Simulation summary

1. NaNO in #14: r2SCAN meta-GGA electron mass parallel to the b-axis 4.4 m₀, m<sub>e</sub>* (13° from [10−1]) 6.1 m₀, m<sub>e</sub>* (3° from [101]) 12 m₀
2. CaHf4(PO4)6 in R-3: r2SCAN meta-GGA electron effective mass in the ab plane 13 m₀, electron effective mass m<sub>e</sub>* along the c direction 6.6 m₀
3. Cs<sub>2</sub>(OH)At in #11: r2SCAN+rVV10 electron mass 9° off the a-axis 0.32 m₀, electron mass parallel to the b-axis 0.34 m₀, electron effective mass at 9° from the normal to the ab plane 0.35 m₀
4. CaN<sub>2</sub>Sn in R-3m: r2SCAN meta-GGA electron effective mass in the ab plane 0.20 m₀, electron effective mass m<sub>e</sub>* along the c direction 0.23 m₀
5. LiSc<sub>2</sub>TaO<sub>6</sub> in #146: r2SCAN meta-GGA electron effective mass in the ab plane 4.6 m₀, electron effective mass m<sub>e</sub>* along the c direction 3.8 m₀
6. BaAsS3 in P21/c: r2SCAN+rVV10 m<sub>e</sub>* at 25° from the (100) plane normal 1.2 m₀, electron mass parallel to the b-axis 5.1 m₀, m<sub>e</sub>* (5° from [10−1]) 11 m₀
7. Zr2Te4O11Br2 in P-1: r2SCAN+rVV10 m<sub>e</sub>* (5° from [101]) 1.2 m₀, m<sub>e</sub>* (3° from [1−1−1]) 2.0 m₀, m<sub>e</sub>* (12° from [110]) 5.0 m₀
8. K<sub>2</sub>SrOsO<sub>5</sub> in #71: r2SCAN meta-GGA electron mass parallel to the b-axis 0.55 m₀, electron effective mass m<sub>e</sub>* along the a direction 2.6 m₀, electron effective mass m<sub>e</sub>* along the c direction 4.7 m₀